Calculated properties

MnFe$_{2}$Ni$_{9}$ (space group P$\bar{3}$m1) was studied in PET-OMat-S (machine-learned potential), where its isotropic shear modulus μ (Hill approximation) equals 93.89 GPa, its Hill Young's modulus E$_{H}$ equals 239.7 GPa, its elastic stiffness coefficient c$_{11}$ equals 331.8 GPa, its elastic stiffness coefficient c$_{12}$ equals 115.5 GPa, its elastic stiffness coefficient c$_{13}$ equals 88.67 GPa and its elastic stiffness coefficient c$_{33}$ equals 358.5 GPa.
CaZn$_{2}$PAs (space group P3m1) was studied in MACE-MPA-0 (machine-learned potential), where its isotropic shear modulus μ (Hill approximation) equals 31.55 GPa, its Hill Young's modulus E$_{H}$ equals 80.49 GPa, its elastic stiffness coefficient c$_{11}$ equals 117.0 GPa, its elastic stiffness coefficient c$_{12}$ equals 39.23 GPa, its elastic stiffness coefficient c$_{13}$ equals 33.25 GPa and its elastic stiffness coefficient c$_{33}$ equals 96.35 GPa.
In$_{4}$Te$_{2}$SeS (space group P3m1) was studied in PET-OMAD-S+D3(BJ) (machine-learned potential), where its isotropic shear modulus μ (Hill approximation) equals 15.03 GPa, its Hill Young's modulus E$_{H}$ equals 39.24 GPa, its elastic stiffness coefficient c$_{11}$ equals 62.59 GPa, its elastic stiffness coefficient c$_{12}$ equals 25.93 GPa, its elastic stiffness coefficient c$_{13}$ equals 18.62 GPa and its elastic stiffness coefficient c$_{33}$ equals 52.80 GPa.
Within PET-OMat-S (machine-learned potential), face-centered cubic ruthenium is found to have an isotropic shear modulus μ (Hill approximation) of 165.1 GPa, a Hill Young's modulus E$_{H}$ of 417.0 GPa, an elastic stiffness coefficient c$_{11}$ of 427.5 GPa, an elastic stiffness coefficient c$_{12}$ of 225.9 GPa, an elastic stiffness coefficient c$_{44}$ of 229.8 GPa and a Poisson's ratio ν$_{H}$ in the Hill approximation of 0.263. As measured, Ru (cph, P63/mmc) has a Young's modulus of 417 GPa. As measured, Ru (hcp, P63/mmc) has a shear modulus of 173 GPa and a Poisson's ratio of 0.25.
Within DFT (PBEsol), wurtzite aluminum phosphide (space group P6$_{3}$mc) is found to have an isotropic shear modulus μ (Hill approximation) of 44.06 GPa, a Hill Young's modulus E$_{H}$ of 113.1 GPa, an elastic stiffness coefficient c$_{11}$ of 152.1 GPa, an elastic stiffness coefficient c$_{12}$ of 61.28 GPa and an elastic stiffness coefficient c$_{13}$ of 45.94 GPa.
GaAlSb$_{2}$ (space group P3m1) was studied in DFT (PBEsol), where its isotropic shear modulus μ (Hill approximation) equals 29.47 GPa, its Hill Young's modulus E$_{H}$ equals 74.58 GPa, its elastic stiffness coefficient c$_{11}$ equals 96.83 GPa, its elastic stiffness coefficient c$_{12}$ equals 35.24 GPa and its elastic stiffness coefficient c$_{13}$ equals 24.97 GPa.
KLaRu$_{2}$Se$_{6}$ (space group P4/mmm) was studied in MACE-MPA-0 (machine-learned potential), where its isotropic shear modulus μ (Hill approximation) equals 11.19 GPa, its Hill Young's modulus E$_{H}$ equals 31.78 GPa, its elastic stiffness coefficient c$_{11}$ equals 77.60 GPa, its elastic stiffness coefficient c$_{12}$ equals 54.96 GPa, its elastic stiffness coefficient c$_{13}$ equals 52.78 GPa and its elastic stiffness coefficient c$_{33}$ equals 139.6 GPa.
Within SevenNet-0 (machine-learned potential), V$_{2}$RuCoSi$_{2}$ (space group R$\bar{3}$m) is found to have an isotropic shear modulus μ (Hill approximation) of 30.70 GPa, a Hill Young's modulus E$_{H}$ of 87.09 GPa, an elastic stiffness coefficient c$_{11}$ of 181.3 GPa, an elastic stiffness coefficient c$_{12}$ of 162.1 GPa, an elastic stiffness coefficient c$_{13}$ of 170.0 GPa and an elastic stiffness coefficient c$_{33}$ of 295.3 GPa.